Computed values

RhInSn intermetallic (I4/mmm, no. 139)
functional: r2SCAN
electrons per atom (filled shells, Rh 4d): 8.5
band centre from the Fermi level (filled shells, Rh 4d): -2.57 eV
electrons per atom (filled shells, In 5s): 1.1
band centre from the Fermi level (filled shells, In 5s): -6.16 eV
electrons per atom (filled shells, In 5p): 2.0
band centre from the Fermi level (filled shells, In 5p): -3.57 eV

chalcopyrite zinc tin nitride
functional: r2SCAN
electrons per atom (filled shells, Zn 3d): 10
band centre from the valence band top (filled shells, Zn 3d): -5.35 eV
electrons per atom (filled shells, Sn 5s): 1.0
band centre from the valence band top (filled shells, Sn 5s): -8.57 eV
electrons per atom (filled shells, Sn 5p): 1.2
band centre from the valence band top (filled shells, Sn 5p): -3.82 eV

BaTh(PO4)2 (C2/c)
functional: r2SCAN
electrons per atom (filled shells, P 3p): 1.0
band centre from the valence band top (filled shells, P 3p): -4.72 eV
electrons per atom (filled shells, O 2p): 5.0
band centre from the valence band top (filled shells, O 2p): -2.34 eV

AuO(OH) (P-1, no. 2)
functional: r2SCAN
electrons per atom (filled shells, Au 5d): 8.8
band centre from the valence band top (filled shells, Au 5d): -4.15 eV
electrons per atom (filled shells, O 2p): 4.9
band centre from the valence band top (filled shells, O 2p): -4.10 eV
electrons per atom (filled shells, H 1s): 0.3
band centre from the valence band top (filled shells, H 1s): -7.63 eV

C<sub>28</sub>H<sub>24</sub>N<sub>2</sub>O<sub>2</sub>S (C2, no. 5)
functional: r2SCAN+rVV10
electrons per atom (filled shells, C 2p): 2.8
band centre from the valence band top (filled shells, C 2p): -4.74 eV
electrons per atom (filled shells, H 1s): 0.7
band centre from the valence band top (filled shells, H 1s): -5.68 eV
electrons per atom (filled shells, O 2p): 4.6
band centre from the valence band top (filled shells, O 2p): -3.08 eV

LuBiV<sub>2</sub>O<sub>8</sub> (lutetium bismuth vanadium oxide) (I-4m2, no. 119)
functional: r2SCAN
electrons per atom (filled shells, Bi 6p): 1.1
band centre from the valence band top (filled shells, Bi 6p): -4.29 eV
electrons per atom (filled shells, V 3d): 2.9
band centre from the valence band top (filled shells, V 3d): -3.54 eV
electrons per atom (filled shells, O 2p): 4.8
band centre from the valence band top (filled shells, O 2p): -2.56 eV

Rb<sub>4</sub>SnO<sub>3</sub> (rubidium tin oxide) (Cc, no. 9)
functional: r2SCAN+rVV10
electrons per atom (filled shells, O 2p): 5.2
band centre from the valence band top (filled shells, O 2p): -1.81 eV

La4YC10 (Fmmm)
functional: r2SCAN
electrons per atom (filled shells, C 2p): 3.0
band centre from the Fermi level (filled shells, C 2p): -4.57 eV

Al<sub>2</sub>BiSb (aluminum bismuth antimonide) (I-42d, no. 122)
functional: r2SCAN+rVV10
electrons per atom (filled shells, Al 3p): 1.9
electrons per atom (filled shells, Bi 6s): 1.5
band centre from the valence band top (filled shells, Bi 6s): -10.99 eV
electrons per atom (filled shells, Bi 6p): 3.5
band centre from the valence band top (filled shells, Bi 6p): -2.44 eV
electrons per atom (filled shells, Sb 5s): 1.4

C<sub>24</sub>H<sub>32</sub>N<sub>4</sub>O<sub>6</sub> (P-1, no. 2)
functional: r2SCAN+rVV10
electrons per atom (filled shells, N 2p): 3.6
band centre from the valence band top (filled shells, N 2p): -4.58 eV

TaFeRuZn intermetallic (F-43m, no. 216)
functional: r2SCAN
electrons per atom (filled shells, Zn 3d): 9.9
band centre from the Fermi level (filled shells, Zn 3d): -7.15 eV

VW<sub>4</sub>Cr<sub>3</sub> intermetallic (P4/mmm, no. 123)
functional: r2SCAN
electrons per atom (filled shells, V 3d): 3.9
band centre from the Fermi level (filled shells, V 3d): -1.97 eV
electrons per atom (filled shells, W 5d): 4.9
band centre from the Fermi level (filled shells, W 5d): -2.92 eV
electrons per atom (filled shells, Cr 3d): 5.2
band centre from the Fermi level (filled shells, Cr 3d): -2.29 eV

Cr<sub>2</sub>CoNi<sub>6</sub> intermetallic (Fmmm, no. 69)
functional: r2SCAN
electrons per atom (filled shells, Cr 3d): 5.1
band centre from the Fermi level (filled shells, Cr 3d): -2.25 eV
electrons per atom (filled shells, Co 3d): 7.7
band centre from the Fermi level (filled shells, Co 3d): -2.69 eV
electrons per atom (filled shells, Ni 3d): 8.8
band centre from the Fermi level (filled shells, Ni 3d): -2.16 eV

YMg<sub>4</sub>Zn intermetallic (Pmma, no. 51)
functional: r2SCAN
electrons per atom (filled shells, Y 4d): 2.7
band centre from the Fermi level (filled shells, Y 4d): -1.26 eV
electrons per atom (filled shells, Zn 3d): 10
band centre from the Fermi level (filled shells, Zn 3d): -7.58 eV

La<sub>2</sub>NiRhO<sub>6</sub> (lanthanum nickel rhodium oxide) (C2/m, no. 12)
functional: r2SCAN+U
electrons per atom (filled shells, La 5d): 1.1
band centre from the Fermi level (filled shells, La 5d): -3.68 eV
electrons per atom (filled shells, La 4f): 0.2
band centre from the Fermi level (filled shells, La 4f): -2.73 eV
electrons per atom (filled shells, Ni 3d): 8.2
band centre from the Fermi level (filled shells, Ni 3d): -3.43 eV

Ca<sub>5</sub>LaIn<sub>4</sub> intermetallic (P4/mmm, no. 123)
functional: r2SCAN
electrons per atom (filled shells, La 5d): 2.5
band centre from the Fermi level (filled shells, La 5d): -0.65 eV
electrons per atom (filled shells, La 4f): 0.1
band centre from the Fermi level (filled shells, La 4f): -0.40 eV
electrons per atom (filled shells, In 5s): 1.6
band centre from the Fermi level (filled shells, In 5s): -5.26 eV

K<sub>3</sub>CoRh<sub>2</sub>Se<sub>6</sub> (potassium cobalt rhodium selenide) (C2/m, no. 12)
functional: r2SCAN
electrons per atom (filled shells, Se 4p): 4.6
band centre from the valence band top (filled shells, Se 4p): -2.88 eV

C<sub>18</sub>H<sub>24</sub>O<sub>2</sub> (P-1, no. 2)
functional: r2SCAN+rVV10
electrons per atom (filled shells, C 2p): 2.9
band centre from the valence band top (filled shells, C 2p): -5.24 eV
electrons per atom (filled shells, H 1s): 0.7
band centre from the valence band top (filled shells, H 1s): -5.59 eV
electrons per atom (filled shells, O 2p): 4.3
band centre from the valence band top (filled shells, O 2p): -5.11 eV

Tl3MgIn3Br8 (R-3m)
functional: r2SCAN+rVV10
electrons per atom (filled shells, Br 4p): 5.4
band centre from the valence band top (filled shells, Br 4p): -2.59 eV

In<sub>2</sub>NpBr<sub>6</sub> (indium neptunium bromide) (P2<sub>1</sub>/c, no. 14)
functional: r2SCAN+U
electrons per atom (filled shells, In 5s): 2.0
band centre from the valence band top (filled shells, In 5s): -2.01 eV
electrons per atom (filled shells, In 5p): 0.8
electrons per atom (filled shells, Np 6d): 2.2
electrons per atom (filled shells, Np 5f): 3.8
band centre from the valence band top (filled shells, Np 5f): -1.63 eV

NiInHfS<sub>3</sub> (nickel indium hafnium sulfide) (P-1, no. 2)
functional: r2SCAN
electrons per atom (filled shells, S 3p): 4.6
band centre from the Fermi level (filled shells, S 3p): -3.92 eV

Mn2PdTe4 (C2/m)
functional: r2SCAN
electrons per atom (filled shells, Mn 3d): 5.5
band centre from the Fermi level (filled shells, Mn 3d): -3.40 eV
electrons per atom (filled shells, Pd 4d): 9.3
band centre from the Fermi level (filled shells, Pd 4d): -3.23 eV
electrons per atom (filled shells, Te 5s): 1.9
band centre from the Fermi level (filled shells, Te 5s): -11.57 eV

BiMn<sub>2</sub>O<sub>2</sub>(PO<sub>4</sub>) (Pnma, no. 62)
functional: r2SCAN+U
electrons per atom (filled shells, P 3p): 1.1
band centre from the valence band top (filled shells, P 3p): -6.73 eV
electrons per atom (filled shells, O 2p): 5.1
band centre from the valence band top (filled shells, O 2p): -4.23 eV

La<sub>2</sub>GaAl<sub>7</sub> intermetallic (P4mm, no. 99)
functional: r2SCAN
electrons per atom (filled shells, Ga 4p): 2.3
band centre from the Fermi level (filled shells, Ga 4p): -3.32 eV
electrons per atom (filled shells, Al 3p): 2.1
band centre from the Fermi level (filled shells, Al 3p): -3.53 eV